DFT results

[DFT-HSE06] La-Rh-Sn compound LaRhSn2 in Cmcm: density of electronic states g(E) within roughly 0.2 eV on either side of the Fermi level = 0.365 states/eV per atom
[DFT-r2SCAN] Sc6Te2Se in C2/m: density of electronic states g(E) within roughly 0.2 eV on either side of the Fermi level = 0.719 states/eV per atom
[BEEF-vdW] Ta-W compound Ta5W2 in R-3m: density of electronic states g(E) within roughly 0.2 eV on either side of the Fermi level = 0.972 states/eV per atom
[DFT-PBEsol] mu-Fe6Nb7, (10-11) facet, 12.6 Å thick film: density of electronic states g(E) within roughly 0.2 eV on either side of the Fermi level = 1.388 states/eV per atom, near-EF spin polarization = -14.28 %, max. atomic spin moment ms = 1.626 μB
[HISS] Pt, (111)-oriented film, about 9 Å thick, with palladium in place of the outermost platinum: density of electronic states g(E) within roughly 0.2 eV on either side of the Fermi level = 1.224 states/eV per atom
[DFT-r2SCAN] Pd-Ni compound Pd2Ni in Immm, (1 1 0) facet, 10.8 Å thick film: density of electronic states g(E) within roughly 0.2 eV on either side of the Fermi level = 0.793 states/eV per atom, near-EF spin polarization = -65.57 %, max. atomic spin moment ms = 1.195 μB
[DFT-HSE06] La-Pd-Cu-Al compound La3Pd2CuAl3 in P-62m: density of electronic states g(E) within roughly 0.2 eV on either side of the Fermi level = 0.465 states/eV per atom
[DFT-r2SCAN] TiHf4C2N3 in Immm, (0 0 1) facet, 7.9 Å thick film: density of electronic states g(E) within roughly 0.2 eV on either side of the Fermi level = 0.358 states/eV per atom
[DFT-r2SCAN] Ag-Cu compound Ag4Cu in P4/mmm, (1 0 1) facet, 8.4 Å thick film: density of electronic states g(E) within roughly 0.2 eV on either side of the Fermi level = 0.310 states/eV per atom
[DFT (LDA)] Ir-Pt-Ni-Al compound IrPtNi3Al5 in P4mm, (1 1 0) facet, 8.2 Å thick film: density of electronic states g(E) within roughly 0.2 eV on either side of the Fermi level = 0.442 states/eV per atom
[DFT-PBEsol] Ba-Y-Ag compound BaY2Ag3, (110)-oriented film, thickness ≈ 8 Å, indices referred to the ordered cell, Sr substituted for the outermost Ba: density of electronic states g(E) within roughly 0.2 eV on either side of the Fermi level = 1.024 states/eV per atom
[DFT-r2SCAN] Mg-La-Y-Ag compound MgLaYAg in P4mm, (1 1 0) facet, 7.9 Å thick film: density of electronic states g(E) within roughly 0.2 eV on either side of the Fermi level = 1.067 states/eV per atom
[DFT-r2SCAN] Hf-Mn-Ga compound Hf2Mn3Ga in P6_3/mmc, (10-10) facet, 8.5 Å thick film: density of electronic states g(E) within roughly 0.2 eV on either side of the Fermi level = 0.784 states/eV per atom, near-EF spin polarization = -32.14 %, max. atomic spin moment ms = 4.019 μB
[DFT-HSE06] Mo-Ru compound Mo3Ru5 in P-6m2, (11-20) facet, 4.1 Å thick film: density of electronic states g(E) within roughly 0.2 eV on either side of the Fermi level = 0.653 states/eV per atom
[DFT (LDA)] RuIrO4 in I41md, (100) surface, 9.5 Å film: density of electronic states g(E) within roughly 0.2 eV on either side of the Fermi level = 0.650 states/eV per atom
[DFT-PBEsol] Zr-Ta-Rh compound Zr2Ta2Rh in I4/mmm, (1 0 1) facet, 9.7 Å thick film: density of electronic states g(E) within roughly 0.2 eV on either side of the Fermi level = 0.912 states/eV per atom